Calculated properties

compound  space group  functional  result
Y2Ir3Ge4  Cmce, orthorhombic  r²SCAN  unscreened free-carrier plasma energy ħω_p 3.40 eV; minimum principal-axis bare plasma energy ħω_p,min 3.10 eV; lowest plasmon frequency 18.13 eV; solar absorptance of an opaque sample 47 %; luminous transmittance of a 10 nm thick film 30 %; width of the hyperbolic region 0.00 eV
Gd3NbO4S3  Pna21  r²SCAN  energy separation to the next valence band of the same spin 0.00 eV
CsGeVF6  P1, triclinic  r2SCAN+U  hole effective mass m_h* at 4° from [100] 8.8 mₑ
Ba2RhPd3Sn4  P-4m2, tetragonal  r²SCAN  ρλ product along the least favorable axis 40.1 ×10⁻¹⁶ Ω m²